- Hf4O4TeS3 (#38): vdW-DF3-opt2 (remark: doubtful: it includes the strain energy of another functional's geometry) energy per atom referenced to the I4mm-ordered phase with 57% unlike pairs 2.232 meV/atom